First-principles data

gadolinium sesquioxide in Pnma, #62 by r2SCAN → net moment 0.0 μB per atom
NF3 in R-3 by r2SCAN+rVV10 → net moment 0.0 μB per atom
α-stannous sulfide in Pnma, #62 by r2SCAN+D4 → net moment 0.0 μB per atom
BaTiTa<sub>3</sub>Nb<sub>4</sub>O<sub>14</sub> in Pmc2<sub>1</sub>, #26 by r2SCAN → net moment 0.0 μB per atom
Li<sub>2</sub>BaEr<sub>4</sub>Te<sub>6</sub> in R3m, #160 by r2SCAN (remark: 4f moments left out) → net moment 0.0 μB per atom
InSnGeAs in R3m, #160 by r2SCAN+rVV10 → net moment 0.0 μB per atom
Rb<sub>2</sub>Hf<sub>3</sub>O<sub>6</sub>(O<sub>2</sub>) in P2<sub>1</sub>/m, #11 by HSE06 → net moment 0.0 μB per atom
YBiO<sub>3</sub> in Pnma, #62 by HSE06+D3 → net moment 0.0 μB per atom
Fe<sub>13</sub>Si<sub>3</sub> in Pm-3m, #221 by r2SCAN → net moment 1.9 μB per atom
CuAsSe in Pnma, #62 by HSE06 → net moment 0.0 μB per atom
Ba<sub>7</sub>Bi<sub>6</sub>InO<sub>21</sub> in R-3, #148 by r2SCAN → net moment 0.0 μB per atom
Ca2OBr2 in P21/c by r2SCAN → net moment 0.0 μB per atom
Sm4Si2O7Te3 in I41/amd by r2SCANh (remark: 4f moments left out) → net moment 0.0 μB per atom
La<sub>5</sub>Rh<sub>3</sub> in I-4, #82 by r2SCAN → net moment 0.0 μB per atom
tellurium(IV) oxide in P-42<sub>1</sub>m, #113 by r2SCAN → net moment 0.0 μB per atom
AlSiCN in P3m1 by r2SCAN → net moment 0.0 μB per atom